formula, method, remark, log10 of the high-pressure-limit rate constant in s⁻¹ at 200 °C, log10 of the high-pressure-limit rate constant in s⁻¹ at 300 °C, log10 of the high-pressure-limit rate constant in s⁻¹ at 400 °C
the gas-phase reaction InMe2(OiPr) → InMe2(OH) + propene, transition-state theory on ωB97M(2)//PBE0-D3(BJ), not checked against measurements, -14.6, -9.6, -6.1